First-principles data

intermetallic Ti$_{2}$Nb$_{3}$Ru (P6$_{3}$/mmc); DFT (r2SCAN); heat of formation -0.06 eV atom⁻¹
Ca$_{6}$PtO$_{8}$ (calcium platinum oxide) (Fm$\bar{3}$m); DFT (r2SCAN); heat of formation -2.76 eV atom⁻¹
La$_{6}$BO$_{6}$N$_{3}$ (Cmcm); DFT (r2SCAN); heat of formation -2.91 eV atom⁻¹
FeS$_{6}$F$_{2}$ (P$\bar{1}$); r2SCAN+rVV10; heat of formation -0.63 eV atom⁻¹
Ba(ClO$_{3}$)$_{2}$·H$_{2}$O (C2/c); DFT (r2SCAN); heat of formation -0.92 eV atom⁻¹ [expt.: formation enthalpy -1066 kJ/mol for Ba(ClO3)2(H2O) (298.15 K)]
MgIrO4 (Pnc2); DFT (r2SCAN); heat of formation -1.46 eV atom⁻¹
ordered Cu$_{3}$Ta$_{0.5}$Nb$_{0.5}$Se$_{4}$ (F$\bar{4}$3m); DFT (r2SCAN); heat of formation -0.60 eV atom⁻¹
Na$_{2}$C$_{2}$O$_{4}$ (P2$_{1}$/c); DFT (r2SCAN); heat of formation -1.65 eV atom⁻¹ [expt.: formation enthalpy -1318 kJ/mol (298 K)]
AgP2O6 (Cmcm); DFT (r2SCAN); heat of formation -1.80 eV atom⁻¹
Cu$_{2}$AgPSe$_{4}$ (I$\bar{4}$2m); DFT (r2SCAN); heat of formation -0.19 eV atom⁻¹
BaLiB$_{3}$S$_{6}$ (Cc); DFT (r2SCAN); heat of formation -1.07 eV atom⁻¹
FeLiAs$_{2}$O$_{7}$ (C2); r2SCAN+U; heat of formation -1.68 eV atom⁻¹
Th3P4-type La$_{3}$Te$_{4}$; r2SCAN+rVV10; heat of formation -1.87 eV atom⁻¹
AgCu$_{2}$TaS$_{4}$ (silver copper tantalum sulfide) (P$\bar{4}$2m); DFT (r2SCAN); heat of formation -0.68 eV atom⁻¹
ordered Rb$_{3}$AuI$_{1.5}$Br$_{0.5}$ (C2/m); r2SCAN+rVV10; heat of formation -1.23 eV atom⁻¹
Sr$_{7}$Nb$_{6}$O$_{21}$ (strontium niobium oxide) (R$\bar{3}$); DFT (r2SCAN); heat of formation -3.18 eV atom⁻¹
In2GaAs3 (I-4m2); r2SCAN+rVV10; heat of formation -0.37 eV atom⁻¹
CaNiPd$_{3}$O$_{8}$ (calcium nickel palladium oxide) (R$\bar{3}$m); r2SCAN+U; heat of formation -1.16 eV atom⁻¹
CaBe$_{2}$P$_{2}$ (calcium beryllium phosphide) (P$\bar{3}$m1); DFT (r2SCAN); heat of formation -0.86 eV atom⁻¹
As$_{2}$TeSe$_{2}$ (R3m); r2SCAN+rVV10; heat of formation -0.07 eV atom⁻¹
CePt3Al2 (P6/mmm); DFT (r2SCAN); heat of formation -1.16 eV atom⁻¹
keithconnite (Pd$_{20}$Te$_{7}$); DFT (r2SCAN); heat of formation -0.28 eV atom⁻¹
MnCaSiO$_{4}$ (Pnma); r2SCAN+U; heat of formation -2.99 eV atom⁻¹
SnScCuSe$_{2}$S (Cmcm); DFT (r2SCAN); heat of formation -1.03 eV atom⁻¹